When BaTa2O6 (P-31m) (+0.8% (0001) biaxial strain) is calculated with hybrid DFT (HSE06), the calculated VBM–CBM gap is 5.8 eV. In the lab, unstrained BaTa2O6 (orthorhombic) shows a band gap of 4.1 eV. We ran hybrid DFT (HSE06) on stannite Cu2ZnSiTe4 (ε_[110] = +0.75%, uniaxial) and found that its calculated VBM–CBM gap is 1.1 eV. Measurements on unstrained Cu2ZnSiTe4 (tetragonal, I-42m) find a band gap of 1.47 eV. We ran GW (G0W0@PBE) on rock salt NaBr (Fm-3m) (ε_[110] = -2%, uniaxial) and found that its calculated VBM–CBM gap is 6.7 eV. When unstrained NaBr (NaCl structure, Fm-3m) is measured, the band gap is 7.5 eV. When ordered ZnS0.5Te0.5 (P3m1) is calculated with hybrid DFT (HSE06), the calculated VBM–CBM gap is 1.3 eV. When ZnS0.5Te0.5 (alloy) is measured, the band gap is 2.36 eV. We ran QSGW on hexagonal BaBr2 and found that its calculated VBM–CBM gap is 6.6 eV. When Ca6S5Se (C2/m) is calculated with DFT (r2SCAN), the calculated VBM–CBM gap is 2.7 eV. We ran HISS on Ca2LaLu (P4mm) and found that its calculated VBM–CBM gap is 0.0 eV. When YTiInGa (F-43m) is calculated with hybrid DFT (HSE06) (remark: not the ground state), the calculated VBM–CBM gap is 0.0 eV.